DFT results

| formula | symmetry | case | method | remark | result |
|---|---|---|---|---|---|
| Zr4PdLi | P4/mmm | - | r2SCAN | - | density of states within about 0.2 eV of the Fermi energy 0.515 states/eV per atom |
| LaRu2GeP | I4mm | +2% biaxial strain in the (001) plane | r2SCAN | - | density of states within about 0.2 eV of the Fermi energy 0.398 states/eV per atom; energy relative to the unstrained structure 13.19 meV per atom; mean biaxial stress (tension positive) 5.876 GPa |
| BaCd5 | P6/mmm | - | HSEsol+SOC | doubtful | density of states within about 0.2 eV of the Fermi energy 0.381 states/eV per atom |
| BaAl | Pm-3m | - | r2SCAN | - | density of states within about 0.2 eV of the Fermi energy 0.820 states/eV per atom; ⟨v_F⟩ 4.999 10⁵ m/s |
| TiCo2Pt | P4/mmm | -2.25% biaxial strain in the (001) plane | PBEsol | doubtful: the cells may be in different spin or electronic states, so their differences needn't come from the stated change | density of states within about 0.2 eV of the Fermi energy 0.851 states/eV per atom; ⟨v_F⟩ 3.009 10⁵ m/s; largest local magnetic moment (spin contribution) 0.000 Bohr magnetons; energy relative to the unstrained structure 9.017 meV per atom; mean biaxial stress (tension positive) -9.597 GPa |
| Sn3Ge2C | I-4m2 | - | LDA | - | density of states within about 0.2 eV of the Fermi energy 0.160 states/eV per atom |
| Pd3Zn | Pm-3m | -1.5% biaxial strain in the (001) plane | r2SCAN-L | - | density of states within about 0.2 eV of the Fermi energy 1.051 states/eV per atom; ⟨v_F⟩ 3.458 10⁵ m/s; energy relative to the unstrained structure 1.503 meV per atom; mean biaxial stress (tension positive) -1.488 GPa |
| Hf2Zr2N3 | I4/mmm | - | PBEsol | - | density of states within about 0.2 eV of the Fermi energy 0.457 states/eV per atom; G_H 109.7 GPa; VRH-averaged elastic modulus E 283.7 GPa; elastic stiffness coefficient c11 376.3 GPa; elastic stiffness coefficient c12 209.6 GPa; elastic stiffness coefficient c13 120.5 GPa |
| Ir3In | Pm-3m | - | SG4 | - | density of states within about 0.2 eV of the Fermi energy 1.029 states/eV per atom; G_H 98.89 GPa; VRH-averaged elastic modulus E 265.9 GPa; elastic stiffness coefficient c11 358.4 GPa; elastic stiffness coefficient c12 247.6 GPa; elastic stiffness coefficient c44 145.7 GPa |
| B2 TiRu | - | -1.5% uniaxial strain along [111] | OFR2 | - | density of states within about 0.2 eV of the Fermi energy 0.234 states/eV per atom; ⟨v_F⟩ 7.267 10⁵ m/s; energy relative to the unstrained structure 2.861 meV per atom; tension-positive uniaxial stress -3.913 GPa |
| Ir2Rh2Cu | Cm | - | HISS | - | density of states within about 0.2 eV of the Fermi energy 0.711 states/eV per atom |
| Ba3RhO6 | C2/m | - | optB86b-vdW | not the ground state | density of states within about 0.2 eV of the Fermi energy 0.360 states/eV per atom; spin polarisation in the vicinity of the Fermi level 37.54 %; largest local magnetic moment (spin contribution) 1.416 Bohr magnetons |